Computed values

When BaCu₂O₄ (space group No. 88) is calculated with PBEsol, the minimum optical phonon frequency ω_min at the Γ point (imaginary modes negative) is 107.0 cm^-1. When Ba₂O₆RuSr (space group No. 87) is calculated with vdW-DF2 (remark: not the ground state), the net magnetization is 0.2 μB per atom. When BaCaTe₂ (space group No. 123) is calculated with LDA, the ΔH_f is -1.8 eV per atom. We ran PBEsol on Al₃PdSi₂Zr₃ (space group No. 189) and found that its volume is 17 Å3/atom. We ran HISS+SOC on HfGeAs (space group P4/nmm) and found that its computed E_g is 0.0 eV. We ran TM on MgSb₂Zn₂ (space group No. 164) and found that its volume is 23 Å3/atom. When Ca4Mg2SSe5 (space group C2/m) is calculated with PBEsol, the ΔH_f is -1.8 eV per atom. When GaClBrI (space group P21/m) is calculated with r²SCAN+D3(BJ), the volume is 36 Å3/atom. We ran r²SCAN+D3(BJ)-ATM+SOC on As₂Ga₃In₂P₃ (space group No. 160) and found that its volume is 23 Å3/atom. When AlPd₆Ta (space group No. 123) is calculated with HSE06, the computed E_g is 0.0 eV. When wolframite indium tantalate (+1% uniaxial strain along [010], other dimensions held) is calculated with LDA, the computed E_g is 3.5 eV. When Mo2RuNi (space group P4/mmm) is calculated with MACE-MPA-0 (machine-learned potential), the G_H is 101.4 GPa, the VRH-averaged elastic modulus E is 270.1 GPa, the C11 is 357.8 GPa, the C12 is 231.3 GPa, the C13 is 206.7 GPa and the C33 is 411.4 GPa. We ran PBEsol on fergusonite lutetium tantalate (space group No. 15) (-0.5% uniaxial strain along [001]) and found that its energy relative to the unstrained structure is 0.264 meV atom⁻¹ and its uniaxial stress (tension positive) is -1.437 GPa. We ran PET-OMAD-S (machine-learned potential) on Ru₆Sn₃TaZr₂ (space group No. 65) (remark: doubtful: the cell is unstable against strain in DFT) and found that its bulk modulus K is 200 GPa. We ran WC on KNa₂P (space group No. 59) (+0.75% biaxial strain in the (001) plane) and found that its energy relative to the unstrained structure is 0.313 meV atom⁻¹ and its average in-plane normal stress (+ tensile, − compressive) is 0.237 GPa. When trigonal selenium (space group No. 152) is calculated with QSGW, the computed E_g is 2.0 eV. As measured, it has a band gap of 1.84 eV (gray, helical chains). When BiIn₂Ni₄SbTi₄ (space group No. 82) is calculated with r²SCAN+rVV10 (remark: doubtful), the m_e* is 0.77 m0. We ran HISS on Mg₄SSe₂Te (space group No. 38) and found that its longitudinal wave speed c_L in a polycrystal is 4.755 km s⁻¹, its speed of sound (shear waves, polycrystal) is 2.350 km s⁻¹ and its Debye temperature (elastic) is 262.1 K. We ran HSE06 on Ba₂O₆TaZr (space group No. 225) and found that its electronic DOS in a window of about ±0.2 eV centered on the Fermi energy is 0.160 states/eV per atom. When CuHf₂Ru (space group No. 225) (+1.6% uniaxial strain along [110]) is calculated with r2SCAN, the electronic DOS in a window of about ±0.2 eV centered on the Fermi energy is 0.667 states/eV per atom, the average electron speed at the Fermi level is 3.840 10⁵ m/s, the energy relative to the unstrained structure is 1.790 meV atom⁻¹ and the uniaxial stress (tension positive) is 2.166 GPa. When Ga5AlN6 (space group Cmmm) (-2% biaxial strain in the (001) plane) is calculated with HSE06, the computed E_g is 2.0 eV. When Au₂Si₃Sr₂Zn₃ (space group No. 5) is calculated with PET-OMat-S (machine-learned potential), the ΔH_f is -0.4 eV per atom. When MgRu₂V (space group No. 123) is calculated with PET-OMat-S (machine-learned potential), the volume is 14 Å3/atom. We ran HSE06 on LaNa₂S₃ScSe (space group No. 6) and found that its computed E_g (direct) is 2.844 eV. When CaO₇Si₂Zr (space group No. 5) is calculated with r²SCAN+D3(BJ)-ATM, the ε_∞ (isotropic average) is 3.171 and the static refractive index n(0) averaged over directions is 1.781. In experiments on CaO7Si2Zr (C2), the refractive index is 1.736 (gittinsite, at 589 nm). We ran r2SCAN on Ag₅MgSr (space group No. 119) (+0.75% uniaxial strain along [001]) and found that its unit cell dimension a is 7.250 Å, its cell length c is 5.527 Å, its density is 7.445 g cm⁻³, its average nearest-neighbour interatomic distance is 2.844 Å, its minimum first-shell distance around Sr is 3.139 Å and its first-shell Sr bond distance (max.) is 3.404 Å. We ran HSE06 on Mo₄NbTi (space group No. 35) and found that its ΔH_f is 0.0 eV per atom. When AsB₂N (space group No. 115) (at 5 GPa) is calculated with r2SCAN, the volumetric change is -2.294 %. We ran PET-MAD-S 1.6 (machine-learned potential) on BaMg2S3 (space group P-3m1) and found that its bulk modulus K is 63 GPa. We ran PBEsol on CaHf₂N₄Sr (space group No. 99) (+0.8% biaxial strain in the (001) plane) and found that its energy relative to the unstrained structure is 1.313 meV atom⁻¹ and its average in-plane normal stress (+ tensile, − compressive) is 1.645 GPa. We ran r2SCAN on CuSi2P3 (space group Imm2) (-3% biaxial strain in the (100) plane) and found that its computed E_g is 0.0 eV. When β-Ti3Au (space group Pm-3n) is calculated with PBEsol, the ΔH_f is -0.4 eV per atom.